First-principles data

Task: estimate the DFT (r2SCAN) result for GeSi₇C₈ in P4̄m2 (temperature: 300, carriers: electrons, doping: 19).
Answer: polar optical phonon (POP) fraction of intrinsic electron scattering at room temperature 75 %, Fröhlich scattering rate for electrons in the pristine material at room temperature 1.5 per ps, AMSET-calculated best-axis power factor (PF) at room temperature, maximized over electron concentration 28.1 μW/(cm K²), best-to-worst-axis S²σ ratio at room temperature from AMSET, at the electron concentration that maximizes the best-axis S²σ 1.0, ZT at optimal n-type doping (T = 300 K, assumed κL) 0.63 and high-frequency dielectric constant used as input to AMSET 6.7

Task: estimate the AMSET without the carriers' screening of phonons (r2SCAN's bands fitted to HSE06's, with spin-orbit coupling) result for La₃Cu₃Sb₄ in I4̄3d.
Answer: polar optical phonon (POP) fraction of intrinsic electron scattering at room temperature 97 %, best-to-worst-axis S²σ ratio at room temperature from AMSET, at the electron concentration that maximizes the best-axis S²σ 1.0, AMSET-calculated best-axis power factor (PF) at room temperature, maximized over electron concentration 26.4 μW/(cm K²), electrical conductivity σ calculated with AMSET for 10¹⁹ cm⁻³ electron doping at room temperature 648 S/cm and AMSET-calculated mobility at room temperature for an electron concentration of 10¹⁹ cm⁻³ 405 cm²/Vs